First-principles data

Compound & Space group & Case & Functional & Remark & Result \\
\hline
C15 Au$_{2}$Pb & - & under biaxial strain of +2% in the (001) plane & r2SCAN & doubtful & E(ε) − E(0) 4.285 meV atom⁻¹ \\
trigonal InGa$_{3}$Se$_{4}$ & P3m1, no. 156 & under biaxial strain of -1.5% in the (0001) plane & LDA & without LO-TO splitting & top zone-centre optical mode 317 cm-1 \\